Computed values

Task: estimate the HSE result for cubic In$_8$As$_7$P (space group F-43m, #216).
Answer: D$_{calc}$ 5.44 g/cc and energy relative to competing phases 3 meV atom⁻¹